Computed values

CaGeTeSe [P2/m, No. 10]; PBEsol; orientationally averaged effective hole mass (harmonic average) 0.521 m_e; polycrystalline shear modulus in the Voigt-Reuss-Hill approximation 32.19 GPa; Hill-averaged Young's modulus 79.83 GPa; highest Γ-point phonon frequency of the simulation cell 233.2 1/cm; VRH Poisson's ratio 0.240; polycrystalline longitudinal sound velocity 4.327 km/s
B3N2As [I-4m2], at 2.5 GPa; GFN1-xTB (tight binding); calculated bandgap 3.19 eV
Al$_5$AsSb$_4$ [R3m, No. 160], +2% uniaxial strain along [1-100]; r²SCAN; E$_{strained}$ − E$_{unstrained}$ 3.091 meV atom⁻¹; tension-positive uniaxial stress 1.766 GPa
LiBeAs [P6$_3$mc, No. 186]; r²SCAN; electron effective mass m* 0.39 m_e
Sc$_2$InN$_3$ [Immm, No. 71]; PBEsol; lowest zone-center optical phonon frequency (negative if imaginary) 135.3 1/cm; isotropic average of the lattice thermal conductivity tensor at 300 K 13.90 W m⁻¹ K⁻¹; average κ$_L$ at 300 K (isotopically pure) 13.91 W m⁻¹ K⁻¹
Ge3Si4 [R3m]; optB88-vdW; calculated minimum direct band gap 0.833 eV
CsRb5C2O6F2 [Pm]; SevenNet-l3i5 (machine-learned potential); lowest zone-center optical phonon frequency (negative if imaginary) -39.08 1/cm
LaAuZnSb$_2$ [P3m1, No. 156]; AM05 (remark: doubtful: the gap is so narrow that the bands may be crossed or inverted); calculated minimum direct band gap 0.143 eV